DFT results

compound	space group	case	theory	result	lab value
manganese cobalt antimonide Mn3CoSb5	#194	-	r2SCAN+rVV10	average volume per atom 21 Å³/atom	-
NiAs2S4	Fd-3m	-	r2SCAN+rVV10	average volume per atom 19 Å³/atom	-
copper technetium oxide Cu3TcO4	#215	-	r2SCAN+U	theoretical Eg (direct) 0.66 eV	-
lithium manganese antimonide LiMnSb	#129	-	r2SCANh	magnetization M 0.0 Bohr magnetons per atom	-
gallium silicide Ga8Si	#51	-	r²SCAN	magnetization M 0.0 Bohr magnetons per atom	-
Tc2O3	R-3c	-	r²SCAN	formation energy per atom -1.3 eV per atom	-
RuSi3	C2/m	-	r²SCAN	average volume per atom 15 Å³/atom	-
manganese(II) oxide	#15	-	r²SCAN	ρ 4.75 g/cm^3; E_compound − E_competing phases 43 meV/atom; E_coh per atom 4.90 eV per atom	MnO (Fm-3m): density = 5.39 g/cm³ (single crystal, 298 K), cohesive energy = 915.1 kJ/mol (enthalpy of atomisation at 298 K)
CuAl2Sn2P5	P3m1	-	r2SCAN+rVV10	magnetization M 0.0 Bohr magnetons per atom	-
MnCu3NaTeO6	#5	-	r2SCAN+U	formation energy per atom -1.3 eV per atom	-
Li2MgIn2VO6	C2/m	start: r²SCAN+U	G0W0 from r2SCAN+U with spin-orbit coupling	spin splitting of the conduction band edge (G0W0 on r2SCAN+U with SOC) 0.00 eV	-
ScAsF8	#2	-	r²SCAN	magnetization M 0.0 Bohr magnetons per atom	-